Computed values

* Al-doped polar orthorhombic Hf$_{0.25}$Zr$_{0.75}$O$_{2}$ (Pca2₁) with Al on 6.25% of cation sites and charge-compensating vacancies on 1.56% of O sites, stress-free, one quasi-random Zr23Hf7Al2O63 cell: hybrid DFT (HSE06) ⟨ε^S⟩, static relative permittivity 26.6, static dielectric constant along the long a axis at fixed strain 20.2, ε$_{b}$ at fixed strain (static) 27.1, static relative permittivity ε$_{r}$ along the polar c-axis at constant strain 32.6
* layered Ruddlesden-Popper perovskite Sr$_{4}$Hf$_{3}$O$_{10}$, (001) film at -2% biaxial strain, space group P21/c, the ideal Ruddlesden-Popper cell's axes a ≤ b, single domain at 0 K and fixed strain: r²SCAN+rVV10 with PBEsol's Born charges and ε∞ (remark: not checked against measurements; the Ruddlesden-Popper cell can't hold tilts that may lower it) orientationally averaged static dielectric constant 25.5, through-thickness static relative permittivity 18.4, zero-frequency relative permittivity along a 29.1, ε$_{b}$(0) 29.1, ε$_{c}$(0) 18.4
* monoclinic (P21/c) Hf$_{0.5}$Zr$_{0.5}$O$_{2}$ with Al on 3.12% and Gd on 3.12% of cation sites and compensating vacancies on 1.56% of O sites, stress-free, one quasi-random Hf15Zr15AlGdO63 cell: DFT (LDA) ⟨ε^S⟩, static relative permittivity 18.5, minimum principal value of the static relative permittivity tensor at fixed strain 15.6, intermediate principal static dielectric constant at constant strain 19.5, largest eigenvalue of the static dielectric tensor at fixed strain 20.6
* tetragonal polymorph of HfO$_{2}$ (P42/nmc) with 3.12% of its cation sites taken by Sc and 3.12% by P, stress-free, one quasi-random Hf30ScPO64 cell: hybrid DFT (HSE06) (remark: the same calculation in r2SCAN+rVV10 missed its lab check; the tetragonal cell is distorted, and is tetragonal only on average; the cell is held, and may deform if free; linear only in small fields) ⟨ε^S⟩, static relative permittivity 38.6, minimum principal value of the static relative permittivity tensor at fixed strain 21.4, intermediate principal static dielectric constant at constant strain 44.6, largest eigenvalue of the static dielectric tensor at fixed strain 49.9
* polar o-Hf$_{0.75}$Zr$_{0.25}$O$_{2}$ with 6.25% of the cations replaced by Si, stress-free, one quasi-random Hf23Zr7Si2O64 cell: r²SCAN+rVV10 ⟨ε^S⟩, static relative permittivity 24.6, static dielectric constant along the long a axis at fixed strain 18.9, ε$_{b}$ at fixed strain (static) 26.9, static relative permittivity ε$_{r}$ along the polar c-axis at constant strain 28.0
* tetragonal (P42/nmc) HfO$_{2}$ co-doped with Al on 3.12% and Y on 3.12% of the cation sites, with compensating vacancies on 1.56% of the O sites, stress-free, one quasi-random Hf30AlYO63 cell: DFT (r2SCAN) (remark: the same calculation in r2SCAN+rVV10 missed its lab check; the tetragonal cell is distorted, and is tetragonal only on average) ⟨ε^S⟩, static relative permittivity 30.8, minimum principal value of the static relative permittivity tensor at fixed strain 18.5, intermediate principal static dielectric constant at constant strain 34.2, largest eigenvalue of the static dielectric tensor at fixed strain 39.7
* SrTiO$_{3}$ (perovskite, 8 f.u. cell, 2 Ba in place of Sr, 2 Hf in place of Ti), one quasi-random cell, stress-free, space group Cc, pseudocubic axes a ≤ b ≤ c, single domain at 0 K and fixed strain: DFT (LDA) (remark: the same calculation in r2SCAN+rVV10 missed its lab check; the cell is polar, so this may be a frozen ferroelectric's response; omits the quantum motion that keeps real SrTiO3 non-polar) orientationally averaged static dielectric constant 90.8, zero-frequency relative permittivity along a 108, ε$_{b}$(0) 108, ε$_{c}$(0) 56.1
* rock-salt MgO with 2 Ti for Mg and 4 Li for Mg in 16 formula units, lowest arrangement found, stress-free, space group C2/m, pseudocubic axes a ≤ b ≤ c, single domain at 0 K and fixed strain: DFT (LDA) (remark: the same calculation in r2SCAN+rVV10 missed its lab check; r2SCAN+rVV10 misses the rise in permittivity seen in real (Be,Mg)O films) orientationally averaged static dielectric constant 14.5, zero-frequency relative permittivity along a 14.1, ε$_{b}$(0) 14.1, ε$_{c}$(0) 15.3
* anatase-phase TiO$_{2}$/GeO$_{2}$ superlattice with (100) interfaces, 2 and 1 cation planes in turn, stress-free, space group Imma, the ideal anatase cell's axes, single domain at 0 K and fixed strain: DFT (LDA) (remark: the same calculation in r2SCAN+rVV10 missed its lab check) orientationally averaged static dielectric constant 26.7, ε$_{⊥}$(ω = 0) normal to the layers 29.4, zero-frequency relative permittivity along a 29.4, ε$_{b}$(0) 30.8, ε$_{c}$(0) 19.9
* tetragonal (P42/nmc) HfO2 with Ba on 6.25% of the cation sites and Ta on 12.5% of the cation sites, stress-free, one quasi-random Hf26Ta4Ba2O64 cell: DFT-PBEsol (remark: the same calculation in r2SCAN+rVV10 missed its lab check; the tetragonal cell is distorted, and is tetragonal only on average) ⟨ε^S⟩, static relative permittivity 33.6, minimum principal value of the static relative permittivity tensor at fixed strain 26.5, intermediate principal static dielectric constant at constant strain 36.0, largest eigenvalue of the static dielectric tensor at fixed strain 38.4